According to r2SCAN, the (01-11) surface of InSb2 [P-3m1] has a surface energy per unit area of 0.2 J/m². At the PBEsol level, a (001) slab of tetragonal W6Mo4Tc3Al [#123] shows a surface energy per unit area of 2.7 J/m². According to PBEsol, the (21-31) surface of NbRu3RhGa3 [R-3m] has a surface energy per unit area of 2.4 J/m². At the r2SCAN level, a (010) slab of monoclinic Ag4AsPSe6 [#8] shows a surface energy per unit area of 0.1 J/m². At the r2SCAN level, a (010) slab of orthorhombic Be2As2O7 [#31] shows a surface energy per unit area of 0.4 J/m². At the r2SCAN+rVV10 level, a (101) slab of orthorhombic MgGa2SiAs4 [#17] shows a surface energy per unit area of 0.8 J/m². According to r2SCAN, a (011) slab of monoclinic Mg2GaSbN4 [#7] (remark: may be polar) has a surface energy per unit area of 1.6 J/m². At the r2SCAN level, the (100) surface of WO3 [P21/c] (remark: perhaps lowered by a distortion) shows a surface energy per unit area of 0.6 J/m². According to r2SCAN+rVV10, a (001) slab of triclinic (NH4)2K10NaZn6RhF28 [#1] has a surface energy per unit area of 0.3 J/m². According to r2SCAN+rVV10, a (0001) slab of rhombohedral KAcS2 [#166] has a surface energy per unit area of 0.5 J/m². According to r2SCAN, a (0001) slab of rhombohedral MnNi4Ga2Al [#166] has a surface energy per unit area of 1.8 J/m². At the r2SCAN level, a (10-11) slab of rhombohedral Rb6Bi2O [#148] shows a surface energy per unit area of 0.2 J/m².